Calculations on wz-GaN with a cation-site Sb concentration of 25% (stress-free, one quasi-random Ga36Sb12N48 cell, single domain) with hybrid DFT (HSE06) (remark: not checked against measurements) yield a C11 of 230 GPa, a C12 of 100 GPa, a C13 of 101 GPa, a C33 of 287 GPa and a C44 of 73 GPa.
With PBEsol ΔSCF on r2SCAN+rVV10 geometries, we obtain for a C atom (in C4H11HfO3; bonded to 3 H and C; one of 2 alike) of the adsorbed product of the step O-Hf(OEt)3* + H2O → O-Hf(OH)(OEt)2* + EtOH (earlier: Hf(OEt)4 monomer binds at O-H and loses OEt as EtOH) on (101) surface of α-cristobalite SiO2 with a single-silanol density of 4.9 nm⁻² (coverage 0.61 per nm²) (remark: not checked against measurements; the product may have lower forms) a core-level C 1s binding-energy shift (relative to C bonded to 3 H and C in gaseous Hf(OEt)4) of -0.12 eV.
Calculations on the γ-line for a rigid shift of 1/3[-12-10] on the (10-10) plane of GaAs in P63mc, no. 186 (between atomic planes 1.15 Å apart, between its closer planes) with PBEsol on r2SCAN geometries (remark: not checked against measurements) yield an unstable stacking energy, atoms relaxed only perpendicular to the fault plane of 1768 mJ/m².
With HSE06 (relaxed in HSE06), we obtain for amorphous InGaZnO4 with an O vacancy, quenched at a rate of 3 K/ps (168-atom sample no. 6, Fermi level at the conduction band minimum, against ½O2) (remark: a learned potential made the glass; not checked against measurements) a sum of the lowest formation energy and the long-range migration barrier, charge +2 of 3.70 eV.